CdGe2I6 (No. 162)
functional: G₀W₀@r2SCAN (with r2SCAN's spin-orbit coupling added)
smallest direct bandgap in single-shot GW (G₀W₀) with spin–orbit effects: 3.17 eV
calculated difference between the direct and fundamental band gaps (G0W0+SOC): 0.30 eV

LaAgZnAs2 (No. 156)
functional: r2SCAN+rVV10
calculated density: 6.82 g cm⁻³
formation energy ΔEcp relative to the most competing phases: 29 meV atom⁻¹
cohesive energy: 3.85 eV/atom

HfPd(0 0 1) (No. 63)
functional: r2SCAN
surface energy σ: 2.0 J m-2

CuCd2InSe4 (No. 8)
functional: r2SCAN+rVV10
compression modulus: 56 GPa